Computed values

Crystal & Space group & Functional & Shear elastic modulus [GPa] & E [GPa] \\
\hline
La$_2$MgGeO$_6$ & P2$_1$/c, #14 & PBEsol & 85 & 215 \\
YZr & Pbcm, #57 & r2SCAN & 28 & 72 \\
MgIr$_2$Be$_2$ & P4/mbm, #127 & r2SCAN & 108 & 274 \\
Fe$_5$Ga$_3$ & Cmmm, #65 & r2SCAN & 51 & 138 \\
La6Al11TaO28 & C2 & r2SCAN & 55 & 145 \\
Be$_2$GeSiAs$_4$ & I$\bar{4}$, #82 & r2SCAN & 61 & 146 \\
Zr$_2$CuSb$_3$ & P$\bar{4}$m2, #115 & r2SCAN & 48 & 123 \\
Hf$_3$SiC & Cmcm, #63 & r2SCAN & 107 & 265 \\
W3MoS8 & P-6m2 & r2SCAN+rVV10 & 42 & 103 \\
ScAl3N4 & Amm2 & r2SCAN & 88 & 229 \\
La2SnTe & C2/c & r2SCAN+rVV10 & 29 & 73 \\
Hf2MoAl3 & R-3m & r2SCAN & 100 & 245 \\
Cs2NaCrF6 & R-3m & r2SCAN+U & 20 & 52 \\
HfTi3B8 & P6/mmm & r2SCAN & 261.6 & 587 \\
CaCu$_9$Ga$_4$ & I4/mcm, #140 & r2SCAN & 26 & 73 \\
Ba$_3$ZnAl$_4$ & P6$_3$mc, #186 & r2SCAN & 17 & 44 \\
SnP & I4mm & r2SCAN+rVV10 & 44 & 109 \\
ZnCo3Fe8O16 & P-4m2 & r2SCAN+U & 73 & 192 \\
Ni$_2$TiO$_4$ & Fd$\bar{3}$m, #227 & r2SCAN+U & 75 & 199 \\
Cs3Au3As2 & R-3m & r2SCAN+rVV10 & 8 & 22 \\
alpha-Nd$_2$S$_3$ & - & r2SCAN & 39 & 100 \\
Pd$_5$InAs & P4/mmm, #123 & r2SCAN & 59 & 157 \\
Nb$_2$Co$_3$Si & P6$_3$/mmc, #194 & r2SCAN & 121 & 305 \\
TiRhAs & Pnma, #62 & PBEsol & 87 & 228 \\